DFT results

* Hf₃CoNi₂Al₃ (P6̄2m): SevenNet-0 (machine-learned potential) incompressibility 129 GPa
* Ca3MgC6 (Pm): r2SCAN incompressibility 71 GPa
* Ag₆Cu₃AlIn₂ (C2/m): PBEsol incompressibility 117 GPa
* Mg5VO6 (C2/m): PBEsol incompressibility 165 GPa
* RhAg3Zn4 (P4/mmm): PBEsol incompressibility 130 GPa
* Pb₃S₂Se (P2₁/m): PET-MAD-S 1.6 (machine-learned potential) incompressibility 53 GPa
* In₄GaTe₄Se (Imm2): PBEsol incompressibility 50 GPa
* Ti₃Ir₂NiGaSi₂ (Amm2): r2SCAN incompressibility 202 GPa
* Hf₃ZrBi₂P₂ (P3m1): PBEsol incompressibility 121 GPa
* Pb2SeO4F2 (C2/c): PBEsol incompressibility 66 GPa
* NbCr (Pm3̄m): rVV10 incompressibility 204 GPa
* LaCo₂GeN (Cmcm): r2SCAN incompressibility 138 GPa
* TiAg₄ (I4/m): SevenNet-l3i5 (machine-learned potential) incompressibility 107 GPa
* Ca₂Ag₃In₂ (C2/m): PET-OMAD-S (machine-learned potential) incompressibility 53 GPa
* Ti₂NbAl₉ (Immm): PBEsol incompressibility 119 GPa
* Pt4NiAg (P4/mmm): PBEsol incompressibility 237 GPa
* ZrIrGe (Pnma): HSE06 incompressibility 205 GPa
* ScNbFeSiGe (Cm): MACE-MPA-0 (machine-learned potential) incompressibility 139 GPa
* Ti₄Au₄Al₃In (Imm2): PBEsol incompressibility 140 GPa
* CrRu₅ (Cm): PET-OMat-S (machine-learned potential) incompressibility 277 GPa
* Sc₃Cu₃Se₄S₂ (Cm): PBEsol incompressibility 85 GPa
* Ca₂Ni₂Ga₃ (C2/m): MACE-MPA-0 (machine-learned potential) incompressibility 57 GPa
* PbSb₂O₆ (P3̄1m): MACE-MPA-0 (machine-learned potential) incompressibility 88 GPa
* WCo₇Rh (Imm2): MACE-MPA-0 (machine-learned potential) incompressibility 220 GPa
* Ba2GeTe4 (P21/m): PET-OMat-S (machine-learned potential) incompressibility 20 GPa
* Ta₅Nb₂Ni₆ (R3̄m): PET-OMat-S (machine-learned potential) incompressibility 197 GPa
* Ba3Hg2P4 (C2/m): PET-OMAD-S (machine-learned potential) incompressibility 46 GPa
* Ti₄Mo₃ (R3̄m): EAM (force field) incompressibility 149 GPa
* BaMgAuZn (R3m): PET-OMat-S (machine-learned potential) incompressibility 36 GPa
* B₄PAsSb₂ (R3m): PBEsol incompressibility 124 GPa
* Y₅InSe₄ (I4/m): PBEsol incompressibility 76 GPa
* MnBeTe₂ (Cm): MACE-MPA-0 (machine-learned potential) (remark: not the ground state) incompressibility 47 GPa